DFT results

Formula & Space group & Theory & Bulk modulus K [GPa] \\
\hline
NbPt7 & Fm-3m & MACE-MPA-0 (machine-learned potential) & 253 \\
Cr$_4$BC & #127 & r2SCAN meta-GGA & 326 \\
GdAgS$_2$ & #166 & r2SCAN meta-GGA & 70 \\
ScNbRuIn & #99 & PET-MAD-S 1.6 (machine-learned potential) & 102 \\
MnFe$_3$B$_4$ & #25 & PET-OMat-S (machine-learned potential) & 249 \\
Ti7In4 & R-3m & MACE-MPA-0 (machine-learned potential) & 79 \\
Ta$_3$Hf$_3$GeSi$_2$ & #189 & PET-OMat-S (machine-learned potential) & 167 \\
SrPtCuZn & #160 & r2SCAN meta-GGA & 65 \\
FeRuPt$_4$Ni$_4$ & #99 & PET-OMat-S (machine-learned potential) & 216 \\
MgAu$_2$Ga & #225 & DFT-LDA & 115 \\
CuAgAsO3 & Pc & DFT (PBEsol) & 78 \\
Ca2PdAu3Ga2 & P3m1 & r2SCAN meta-GGA & 75 \\